DFT-PBE gives PdRuSi (P-62m) (ε_biax = +1% in the (0001) plane) a density of states within about 0.2 eV of the Fermi level of 0.983 states/eV per atom and a largest spin moment on one atom of 0.001 μB.
DFT-PBEsol predicts that PtFeNi6 (Fm-3m) (ε_biax = +0.75% in the (001) plane) has a density of states within about 0.2 eV of the Fermi level of 1.153 states/eV per atom, a spin polarisation near the Fermi level of -68.40 %, a largest spin moment on one atom of 2.972 μB, an energy relative to the unstrained cell of 1.041 meV/atom and a mean in-plane stress, positive in tension of 2.032 GPa.
DFT-PBEsol predicts that SnGe (P-6m2) (ε_biax = +3% in the (11-20) plane) has a density of states within about 0.2 eV of the Fermi level of 0.085 states/eV per atom, an energy relative to the unstrained cell of 16.67 meV/atom and a mean in-plane stress, positive in tension of 3.075 GPa.
DFT-PBE gives Sc2Ta2GaAs (F222) (+1.6% biaxial strain in the (010) plane) (remark: doubtful) a density of states within about 0.2 eV of the Fermi level of 0.384 states/eV per atom.
DFT-PBE gives CrMoN2 (P3m1) ([11-20], [0001] shear strain component = +1.5%) (remark: doubtful) a density of states within about 0.2 eV of the Fermi level of 0.578 states/eV per atom, an energy relative to the unstrained cell of 1.319 meV/atom and a shear stress of 3.062 GPa.
optB88-vdW gives TaNbMoP3 (Amm2) a density of states within about 0.2 eV of the Fermi level of 0.350 states/eV per atom.
r2SCAN+rVV10 gives MnAsTe3 (C2/m) a density of states within about 0.2 eV of the Fermi level of 0.303 states/eV per atom and a largest spin moment on one atom of 3.384 μB.
TPSS gives CoNiO4 (Amm2) a density of states within about 0.2 eV of the Fermi level of 0.589 states/eV per atom.
DFT-PBE gives KTi2CP (P4mm) (-2.25% biaxial strain in the (110) plane, other dimensions held) (remark: doubtful) a density of states within about 0.2 eV of the Fermi level of 0.311 states/eV per atom.
DFT (LDA) gives Au5Zn (R32) a density of states within about 0.2 eV of the Fermi level of 0.283 states/eV per atom.
DFT-PBE predicts that YCoTeSe (P3m1) has a density of states within about 0.2 eV of the Fermi level of 0.671 states/eV per atom and a mean Fermi velocity of 3.135 10⁵ m/s.
DFT-r2SCAN gives SiGe (I-4m2) a density of states within about 0.2 eV of the Fermi level of 0.339 states/eV per atom and a mean Fermi velocity of 13.59 10⁵ m/s.